Si(001)/SiO2/HfO2 structure with lanthanum incorporated in the gate dielectric, mean line of the regular O atoms inside the amorphous SiO2 on the channel's lower face in a stack by HSE06 ΔSCF (remark: one small model of the interface; includes this model's interface dipole) => O 1s XPS chemical shift referenced to the mean line in the interior of the amorphous SiO2 above the channel -0.21 eV